| crystal | symmetry | case | theory | result |
|---|---|---|---|---|
| V<sub>2</sub>Se<sub>5</sub> | Pmmn, No. 59 | - | rev-vdW-DF2 | onset of the high-absorption region (α ≥ 10/μm) 0.557 eV; reflectivity at 589 nm 42.86 %; real part of the complex refractive index at 589 nm 3.625; Im(ñ) at 589 nm 1.996; real part of the complex refractive index at 193 nm 1.167; Im(ñ) at 193 nm 0.939 |
| Al<sub>3</sub>Co<sub>2</sub>Fe<sub>7</sub> | C2/m, No. 12 | - | PET-OMat-S (machine-learned potential) | K<sub>0</sub> 166 GPa |
| AlScCs<sub>2</sub>F<sub>4</sub>Cl<sub>4</sub> | I4/mmm, No. 139 | - | DFT-r2SCAN | V/N 22.4 Å³ per atom |
| InSn<sub>2</sub>AgTe<sub>4</sub> | P2/m, No. 10 | +1.5% (100) biaxial strain | PET-OMAD-S (machine-learned potential) | V/N 28.6 Å³ per atom |